Formula; Symmetry; Functional; Remark; Highest optical phonon frequency at Γ [1/cm]
V3Co2Pt; P4/mmm; MACE-MPA-0 (machine-learned potential); without LO-TO splitting; 229
orthorhombic Ta₂Mo₅Co; Pmmm; PBEsol; without LO-TO splitting; 258
cubic KAl₆; Pm-3m; PBEsol; without LO-TO splitting; 510
HHgOF; Pmn21; SevenNet-0 (machine-learned potential); without LO-TO splitting; 2976
monoclinic C₅H₈F₄N₂O; C2/c; rVV10; without LO-TO splitting; 3038
tetragonal WRu₅Si₄; P4/mmm; HSE06; without LO-TO splitting; 480
orthorhombic strontium hafnium selenide (SrHfSe₃); Amm2; PBEsol; without LO-TO splitting; 224
W3Se4; P63/m; PBEsol; without LO-TO splitting; 252